Computed values

Task: estimate the DFT (r2SCAN) result for an O atom (neighbours Zn at 1.96 Å (which has 4 O), Ga at 2.03 Å (5 O), In at 2.11 Å (6 O), In at 2.29 Å (5 O); 2.42 Å from the defect) at interstitial H (charge -1; as H on metal; nearest metals Ga at 1.7 Å, Zn at 2.2 Å, In at 2.2 Å, Zn at 2.8 Å and In at 3.1 Å) in a-In–Ga–Zn–O with cation ratio In:Ga:Zn = 1:1:2 (remark: not checked against measurements; a learned potential made the glass; usually not the lowest form at this charge; without the cell's charged background, about 0.2 eV higher per unit of positive charge; with the core hole its sign may differ).
Answer: initial-state O 1s binding energy relative to the average for oxygen in the defect-free film -0.35 eV and initial-state O 1s core-level binding energy shift relative to the same atom in the defect-free structure -0.50 eV

Task: estimate the DFT (r2SCAN) result for an O atom (bonded to 2 In and 2 Zn; 2.84 Å from the defect) at an O vacancy holding two H (charge +2; as one H on metal and a hydroxyl; the missing O was bonded to 3 In and 1 Zn; nearest metals In at 2.1 Å, In at 2.1 Å, Zn at 2.5 Å, In at 2.6 Å and Zn at 3.2 Å) in a-In–Ga–Zn–O with cation ratio In:Ga:Zn = 2:1:3 (remark: not checked against measurements; a learned potential made the glass; without the cell's charged background, about 0.2 eV higher per unit of positive charge; with the core hole its sign may differ).
Answer: initial-state O 1s binding energy relative to the average for oxygen in the defect-free film -0.11 eV and initial-state O 1s core-level binding energy shift relative to the same atom in the defect-free structure 0.30 eV

Q: What does DFT (r2SCAN) give for an O atom (bonded to 1 Ga and 3 Zn; 3.44 Å from the defect) at interstitial H (charge -1; as a hydroxyl; nearest metals Zn at 2.4 Å, Ga at 2.5 Å, Ga at 2.6 Å, Zn at 2.7 Å and Ga at 3.0 Å) in amorphous gallium zinc oxide with an atomic Ga:Zn ratio of 1:1 (remark: not checked against measurements; a learned potential made the glass; metals trap two of the electrons; includes a lasting rearrangement of the glass; without the cell's charged background, about 0.2 eV higher per unit of positive charge; with the core hole its sign may differ)?
A: The initial-state O 1s binding energy relative to the average for oxygen in the defect-free film is 0.19 eV and the initial-state O 1s core-level binding energy shift relative to the same atom in the defect-free structure is 0.11 eV.

Task: estimate the DFT (r2SCAN) result for an O atom (neighbours Ga at 1.88 Å (which has 4 O), In at 2.22 Å (5 O), In at 2.26 Å (5 O); 3.93 Å from the defect) at an O vacancy holding one H (charge +1; as H on metal; the missing O was bonded to 4 In; nearest metals In at 2.0 Å, In at 2.3 Å, In at 2.4 Å, In at 2.5 Å and In at 3.3 Å) in amorphous indium gallium oxide with an atomic In:Ga ratio of 2:1 (remark: not checked against measurements; a learned potential made the glass; includes a lasting rearrangement of the glass; without the cell's charged background, about 0.2 eV higher per unit of positive charge; with the core hole its sign may differ).
Answer: initial-state O 1s binding energy relative to the average for oxygen in the defect-free film -0.12 eV and initial-state O 1s core-level binding energy shift relative to the same atom in the defect-free structure -0.43 eV

Q: What does DFT (r2SCAN) give for an O atom (bonded to 1 In and 3 Zn; 3.44 Å from the defect) at interstitial H (charge +1; as a hydroxyl; nearest metals Ga at 2.3 Å, Ga at 2.6 Å, In at 2.8 Å, Zn at 2.9 Å and In at 3.0 Å) in amorphous InGaZnO4 cooled from the melt at 3 K/ps (remark: not checked against measurements; a learned potential made the glass; includes a lasting rearrangement of the glass; without the cell's charged background, about 0.2 eV higher per unit of positive charge; with the core hole its sign may differ)?
A: The initial-state O 1s binding energy relative to the average for oxygen in the defect-free film is -0.11 eV and the initial-state O 1s core-level binding energy shift relative to the same atom in the defect-free structure is 0.08 eV.